Calculations on a cadmium-for-palladium substitution in CsCl-type PdAl (1 out of 16) with r2SCAN meta-GGA (remark: doubtful) yield a ΔE_sub of 2.36 eV. With DFT (PBEsol), we obtain for a sulfur-for-oxygen substitution (4-fold site) in SrPuO₄ in No. 166 (1 out of 16) a ΔE_sub of 4.49 eV.